DFT results

At the ωB97M-V//ωB97X-D3(BJ) level, gaseous Cu(OMe)2⁺ (cation of: dimethoxocopper) (remark: a ground state's spin is unsure) shows a ground-state spin multiplicity of 3.